First-principles data

compound	system	method	remark	result
otherwise H-covered Si(001)-2×1	band of the bend of OH bonded to Ge (one mode per cell) at the reacting site after the step H2O(g) → OH* + H* (at the two atoms of one dimer (bare Ge and bare Ge)), 2.4 nm² cell	r2SCAN+rVV10	the product may have lower forms	harm. freq. 913 cm⁻¹; harmonic band position after H → D exchange 679 cm⁻¹
amorphous SiO2 slab bearing 4.1 OH per square nanometer of surface	band of the O-H stretch of OH bonded to Si (one mode per cell) at the reacting site after the step O-H* + (O)2HfCl2* → (O)3HfCl* + HCl (earlier: HfCl4 binds at O-H and loses Cl as HCl, then the grafted group loses Cl as HCl to another O-H), 1.5 nm² surface cell	DFT (PBEsol)	such values missed their lab check in r2SCAN+rVV10; one small patch, and a learned potential made the glass; the product may have lower forms	harm. freq. 3753 cm⁻¹